{"formula": "amorphous Si3N4 with 4.3 NH2 and 4.3 NH per nm²", "case": "etch step (*N)3Si(NH2) + HCl(g) → (*N)2SiCl(NH2) + *NH (HCl breaking the Si-N back bond), at a site where one Si atom starts bonded to N at 1.73, N at 1.73, N at 1.79, N at 1.79 Å, 1.16 nm² cell", "xc": "rev-vdW-DF2//r²SCAN+rVV10", "remark": "not checked against measurements; its edge-sharing tetrahedra may be unusually reactive; one patch of a glass that a learned potential made; one site of one small amorphous model; the surface is metastable, as it has a lower form", "reaction energy (from the separated reactants to the product) [eV]": 0.32}
{"formula": "CHC* → CH* + C* on Rh(100)", "xc": "r²SCAN+rVV10//rev-vdW-DF2", "remark": "not checked against measurements", "reaction energy (each species adsorbed separately) [eV]": -0.97}
{"formula": "a-HfO2 on a-In3GaZn2O8", "case": "O atom (bonded to 2 Hf at 1.97 to 2.04 Å and 1 Zn at 2.08 Å; 2.5 Å from the defect's centre; 1.6 Å into the amorphous HfO2 from the interface) at interstitial O (charge -2; 0.7 Å into the amorphous HfO2 from the interface) in a stack", "xc": "PBEsol ΔSCF on HSE06 geometries", "remark": "atoms' shifts narrowly missed their lab check; one small model of the interface; includes a wider rearrangement of the stack", "core-level O 1s binding-energy shift (relative to the mean line inside the amorphous HfO2 without the defect) [eV]": -0.90, "initial-state part of the O 1s shift (relative to the mean line inside the amorphous HfO2 without the defect) [eV]": -0.81, "final-state (screening) part of the O 1s shift (relative to the mean line inside the amorphous HfO2 without the defect) [eV]": -0.09}
{"formula": "solid Ga(C5H7O3)3 (C5H7O3 has SMILES COC(=O)C=C(C)[O-])", "case": "molecular crystal, space group P-1, Z = 2 in the primitive cell, hypothetical structure based on the Al analogue", "xc": "rev-vdW-DF2", "remark": "this method missed its lab check on differences between like compounds; melting and decomposition are ignored; this method overstates metal-organics' vapor pressures, on average over tenfold; a very soft mode may overstate the entropy and pressure; this functional's sublimation energies depend on the pseudopotentials", "log10 of the vapor pressure in Pa (25 °C)": -4.1, "log10 of the vapor pressure in Pa (75 °C)": -0.6, "log10 of the vapor pressure in Pa (125 °C)": 2.0, "log10 of the vapor pressure in Pa (175 °C)": 4.0, "sublimation temperature at a vapor pressure of 1 Torr [K]": 401}
{"formula": "reaction RuCp2* → Ru(cyclo[CCHCHCHCH])(Cp)* + H* on Al-terminated RuAl(100) precovered with 3.1 CH3CH(CH2)CH3 per nm²", "case": "surface cell area 1.61 nm²", "xc": "RPBE//rev-vdW-DF2", "remark": "the saddle has no imaginary mode on a rigid slab", "energy of the transition state relative to the gas-phase reactant [eV]": 3.01, "energy of the transition state less that on the clean surface, both relative to the gas [eV]": 1.55}
{"formula": "shorted metal-ferroelectric-metal structure of Pca2_1 Hf0.5Zr0.5O2(001) with N-terminated ZrN(111) as top and bottom electrodes", "case": "8 cation planes thick, ordered alloy, rock-salt ZrN strained to fit the film, abrupt single-domain model, polarization counted from cubic fluorite, at the interface that the polarization points toward", "xc": "r²SCAN+rVV10", "remark": "not checked against measurements; the electrode is strained by up to 6.7%; an electrode reconstructed; the film reconstructed here", "areal density of contacts from the film's Zr to the electrode's Zr [per nm²]": 15.1, "shortest length of contacts from the film's Zr to the electrode's Zr [Å]": 3.05, "mean length of contacts from the film's Zr to the electrode's Zr [Å]": 3.67}
{"formula": "Sn diffusion in bulk Ir", "xc": "PBEsol", "remark": "the same calculation in r2SCAN missed its lab check", "energy of the substitutional Sn above the most stable state of Sn there [eV]": 0.00, "energy of the pair of substitutional Sn and a vacancy on Ir sites above the most stable state of Sn there [eV]": 1.41}
{"formula": "Pt(111) with a quarter monolayer of O adsorbed at fcc hollows in a (2×2) pattern", "case": "C atom (in C9H9O3Ru; bonded to O and Ru, and to Pt of the surface; C-O 1.17 Å, C-Ru 2.00 Å, C-surface Pt 2.04 Å) of the adsorbed product of the step Ru(dmbd)(CO)3 → C9H9O3Ru* + H* (Ru(dmbd)(CO)3 dissociates at a C-H bond of one of the diene's methyls; dmbd = 2,3-dimethylbutadiene), surface concentration Γ = 0.94 nm⁻²", "xc": "r²SCAN+rVV10", "remark": "the program warned about the relaxation's electronic state; the product may have lower forms", "height above the adsorbate-free surface's top heavy atom [Å]": 1.0}
{"formula": "HfB2", "sg": "P6/mmm", "case": "Ta on Hf's site, rich limits set by the pure elements or spontaneous vacancies, ignoring other compounds", "xc": "r²SCAN", "remark": "not checked against measurements; may not be converged with the cell's size", "solution energy (Hf-rich, Ta from bulk Ta) [eV]": 1.02, "solution energy (B-rich, Ta from bulk Ta) [eV]": -2.19}
{"formula": "Li-for-Ta substitution in amorphous Ta50N32O18", "case": "mean value over the sites sampled", "xc": "PBEsol on r²SCAN geometries", "remark": "not checked against measurements; a learned potential made the glass; sites were chosen for an easy hop of the host's atom", "binding energy to a neighbouring Ta vacancy (positive if they attract) [eV]": -0.32, "activation energy of the vacancy hop relative to Ta's own (barrier difference less binding) [eV]": -0.87}
{"formula": "a-SiO2 with a low mass density", "case": "reaction Si-O + HCl → Si-Cl + H-O of one molecule with one Si-O bond, a single typical 1.63 Å bond between the attacked Si (bound to 4 O) and the leaving O (bound to 2 Si, bond angle 127°)", "xc": "r²SCAN+rVV10", "remark": "not checked against measurements; the glass is a bond-switching model", "energy of the molecule beside the bond before it reacts (relative to the free gas and the empty glass) [eV]": -0.41}
{"formula": "single W adatom on bare rutile TiO2(110)", "case": "no chemical reaction with the support", "xc": "r²SCAN+rVV10", "remark": "this method missed its lab check; rests on an intact structure that is metastable against reacting with the surface; depends on the slab's thickness", "binding energy against the free atom (positive if bound) [eV]": 3.92}